First-principles data

B3LYP-D4/C-PCM gives the second transition state in the aqueous cleavage of the Al-N bond of AlCl2(H2O)-NHAl(OH)2(H2O) (a cluster model of AlN) by H2O2 (keeping its O-O bond) (3 further explicit waters, etchant at 1 mol/L, a path on which the metal first binds the new group; at this point: Al-N breaks) a d(Al–N) for the bond to the leaving group of 3.080 Å and an imaginary-mode frequency νi (magnitude) of 107 cm⁻¹.
ωB97X-D3(BJ) gives the product complex of the gas-phase ligand exchange Ta((CH3)3CN)(N(CH3)2)3 + AlH(CH3)2 → TaH((CH3)3CN)(N(CH3)2)2 + Al(N(CH3)2)(CH3)2 (singlet) a separation of the aluminum and nitrogen atoms between which the reaction forms a bond of 1.94 Å and a MBO(Al–N) for the bond formed during the reaction of 0.61.
B3LYP-D4/C-PCM gives Al-N hydrolysis TS in water, AlCl2(H2O)-NHAl(OH)2(H2O) cluster model of AlN (3 further explicit waters, in pure water, hydrolysis; at this point: Al-N breaks and H transfer) a d(Al–N) for the bond to the leaving group of 3.235 Å and an imaginary-mode frequency νi (magnitude) of 73 cm⁻¹.
ωB97X-D3(BJ) gives the transition state of the gas-phase ligand exchange Mo(N(CH3)2)4 + AlH3 → MoH(N(CH3)2)3 + AlH2(N(CH3)2) (singlet path, step 1 of 2) a separation of the aluminum and nitrogen atoms between which the reaction forms a bond of 3.59 Å and a MBO(Al–N) for the bond formed during the reaction of 0.03.